Simulation summary

We ran rev-vdW-DF2 on H transfer from CH3OH* to hfac* to form Hhfac* and CH3O* on the Ir(211) surface (Hhfac: hexafluoroacetylacetone (enol), hfac: hexafluoroacetylacetonate) (remark: this method missed its lab check) and found that its activation barrier from the separately adsorbed reactants is 0.18 eV.
We ran r²SCAN+rVV10//rev-vdW-DF2 on the reaction Rh(hfac)(CO)2* + H* → Rh(CO)2* + Hhfac* on Rh(211) (Hhfac: hexafluoroacetylacetone (enol), hfac: hexafluoroacetylacetonate) (remark: the same calculation in rev-vdW-DF2 missed its lab check; only an estimate, as no saddle converged; the slab's lower magnetic state isn't used) and found that its activation barrier from the separately adsorbed reactants is 1.02 eV.